First-principles data

formula	space group	system	functional	remark	result
CaGe4O9	#5	La substitutional on Ca	HSE06	-	(−/+) transition level above the valence band 4.57 eV; (−/+) transition level below the conduction band 0.60 eV
Nb2Se9	P-1	I on Se's site, site 2i at 0.23 0.43 0.09	HSE06	further charges may be stable	(−/0) acceptor level above the valence band 0.17 eV; (−/0) acceptor level below the conduction band 1.31 eV
Ti5Si4 (110) surface	#92	outermost layer half a layer of Ti, subsurface 2 Si	r2SCAN	-	E_surf 2.10 J/m²
GaAlP2	R3m	neutral Al vacancy, Al-rich	r2SCAN	-	formation energy before geometry optimization 5.45 eV; change in net magnetisation 3 μ_B
CdBeSe2	#33	Li substitutional on Cd	r2SCAN with HSE06 band edges	further charges may be stable	(−/0) acceptor level above the valence band 0.29 eV; (−/0) acceptor level below the conduction band 2.52 eV
La3CuSiS7	#173	H interstitial	HSE06	-	(−/+) transition level above the valence band 1.54 eV; (−/+) transition level below the conduction band 1.13 eV
2H-aluminum nitride	-	W substitutional on Al	r2SCAN with HSE06 band edges	-	(−/0) acceptor level above the valence band 4.72 eV; (−/0) acceptor level below the conduction band 0.88 eV; (2−/−) double acceptor level above the valence band 5.55 eV; (2−/−) double acceptor level below the conduction band 0.05 eV
Sr4AlNbO8	#14	H interstitial	r2SCAN with HSE06 band edges	-	(−/+) transition level above the valence band 3.75 eV; (−/+) transition level below the conduction band 0.86 eV